Simulation summary

Compound & Symmetry & Theory & Remark & Energy of mixing from LiGaTe2 and AgGaTe2 in the I-42d structure [meV/atom] \\
\hline
LiAgGa$_{2}$Te$_{4}$ & I$\bar{4}$ & r²SCAN+D3(BJ) & doubtful: it includes the strain energy of another functional's geometry & -0.318 \\